DFT results

Task: estimate the r2SCAN result for Cl at the coincidence interface of Cu(111) with Ta-terminated rock-salt TaN(111) (substituting on the most open Cu site, one solute atom per 0.72 nm², matched at 13:9 surface cells, rotated by 13.9°, TaN strained by -2.3% and -2.3%) (remark: not checked against measurements; an idealized interface, with no sites tried inside the TaN; the partner has distorted).
Answer: E_seg relative to a substitutional site in bulk Cu (negative if bound) -0.02 eV

Task: estimate the RPBE result for Mg segregant at the Σ11 (113)[1-10] STGB in fcc Cu (one solute atom per 0.85 nm²) (remark: the same calculation in r2SCAN missed its lab check).
Answer: E_seg,min (from a bulk Cu substitutional site, negative if bound) -0.21 eV

Q: What does r2SCAN give for Sn at the coincidence interface of Cu(111) with Al-terminated α-Al2O3(0001) (substituting on the most open Cu site, one solute atom per 0.72 nm², matched at 13:4 surface cells, rotated by 13.9°, Al2O3 strained by -4.2% and -4.2%) (remark: not checked against measurements; an idealized interface, with no sites tried inside the Al2O3; the cell's two interfaces act on each other across the thin layer)?
A: The E_seg relative to a substitutional site in bulk Cu (negative if bound) is -0.73 eV.

Task: estimate the RPBE result for hafnium at the coincidence-lattice interface of copper (111) with the nitrogen-terminated (111) face of TiN (one solute atom per 0.66 nm², matched at 4:3 surface cells, rotated by 30°, TiN strained by -2.4% and -2.4%) (remark: not checked against measurements; an idealized interface, with no sites tried inside the TiN; the two sides sheared, so it depends on the coverage).
Answer: E_seg,min (from a bulk Cu substitutional site, negative if bound) -2.77 eV

Q: What does PBEsol give for nickel at the coincidence-lattice interface of copper (111) with the (0001) face of β-phase Si3N4 (one solute atom per 0.50 nm², matched at 9:1 surface cells, rotated by 0°, Si3N4 strained by -0.3% and -0.3%) (remark: not checked against measurements; an idealized interface, with no sites tried inside the Si3N4)?
A: The E_seg,min (from a bulk Cu substitutional site, negative if bound) is -0.30 eV.

Q: What does RPBE give for Ag at the coincidence interface of Cu(111) with Ta-terminated trigonal Ta2N(0001) (one solute atom per 0.72 nm², matched at 13:9 surface cells, rotated by 13.9°, Ta2N strained by -1.2% and -1.2%) (remark: not checked against measurements; an idealized interface, with no sites tried inside the Ta2N)?
A: The E_seg,min (from a bulk Cu substitutional site, negative if bound) is -0.21 eV.

Task: estimate the r2SCAN result for cobalt segregated at the Cu(111)∥N-terminated wz-AlN(000-1) coincidence interface (most stable interstitial site, one solute atom per 0.72 nm², matched at 13:9 surface cells, rotated by 13.9°, AlN strained by -2.2% and -2.2%) (remark: not checked against measurements; an idealized interface, with no sites tried inside the AlN).
Answer: E_seg relative to a substitutional site in bulk Cu (negative if bound) -0.13 eV

Q: What does r2SCAN give for cobalt at the coincidence-lattice interface between Cu(111) and the C-terminated (-1-1-1) face of cubic 3C-SiC (substituting on the most open Cu site, one solute atom per 0.72 nm², matched at 13:9 surface cells, rotated by 13.9°, SiC strained by -1.4% and -1.4%) (remark: not checked against measurements; an idealized interface, with no sites tried inside the SiC)?
A: The E_seg relative to a substitutional site in bulk Cu (negative if bound) is 0.03 eV.

Task: estimate the r2SCAN result for F impurity at the coincidence-matched Cu(111)/Ta(110) (bcc) heterointerface (most stable interstitial site, one solute atom per 0.78 nm², matched at 14:10 surface cells, rotated by 10.2°, Ta strained by 3.1% and -2.7%) (remark: not checked against measurements; an idealized interface, with no sites tried inside the Ta).
Answer: E_seg relative to a substitutional site in bulk Cu (negative if bound) -1.64 eV

Task: estimate the r2SCAN result for Au impurity at the coincidence interface of (111)-oriented Cu and (0001)-oriented Ru (one solute atom per 0.72 nm², matched at 13:12 surface cells, rotated by 16.1°, Ru strained by -2.7% and -2.7%) (remark: not checked against measurements; an idealized interface, with no sites tried inside the Ru).
Answer: E_seg,min (from a bulk Cu substitutional site, negative if bound) -0.01 eV

Task: estimate the RPBE result for Co at the coincidence interface of Cu(111) with Ti(0001) (one solute atom per 0.66 nm², matched at 4:3 surface cells, rotated by 30°, Ti strained by -0.6% and -0.6%) (remark: not checked against measurements; an idealized interface, with no sites tried inside the Ti).
Answer: E_seg,min (from a bulk Cu substitutional site, negative if bound) -0.47 eV

Q: What does r2SCAN give for Zr at the Cu(111)/α-quartz SiO2(0001) coincidence interface with O-terminated SiO2 (one solute atom per 0.66 nm², matched at 4:1 surface cells, rotated by 0°, SiO2 strained by 2.8% and 2.8%) (remark: not checked against measurements; an idealized interface, with no sites tried inside the SiO2)?
A: The E_seg,min (from a bulk Cu substitutional site, negative if bound) is -4.36 eV.

Q: What does r2SCAN+rVV10 give for S at the coincidence interface of Cu(111) with two sheets of graphene (one solute atom per 0.66 nm², matched at 12:13 surface cells, rotated by 16.1°, graphene strained by -1.5% and -1.5%) (remark: not checked against measurements; an idealized interface, with no sites tried inside the graphene)?
A: The E_seg,min (from a bulk Cu substitutional site, negative if bound) is -1.52 eV.

Q: What does rev-vdW-DF2 give for S at the coherent interface of Cu(111) with two sheets of h-BN (one solute atom per 0.66 nm², matched at 1:1 surface cells, rotated by 0°, BN strained by 0.7% and 0.7%) (remark: not checked against measurements; an idealized interface, with no sites tried inside the BN)?
A: The E_seg,min (from a bulk Cu substitutional site, negative if bound) is -1.27 eV.